Calculated properties

VTaO5 (Pnma) by r2SCAN+rVV10 → enthalpy of formation -2.8 eV atom⁻¹